Calculated properties

α-cristobalite SiO$_2$(101) surface with 4.9 single silanol groups per nm², band of the O-H stretch of hydrogen-bonded OH bonded to Si (the higher in wavenumber of 2 such; one mode per cell) at the reacting site after the step O-H* + Hf(MeCp)2Me(OMe) → O-Hf(MeCp)2(OMe)* + CH4, 1.6 nm² per periodic cell by r2SCAN+rVV10 (remark: not checked against measurements; the product may have lower forms) => infrared intensity (per cell, field normal to the surface) 310 km/mol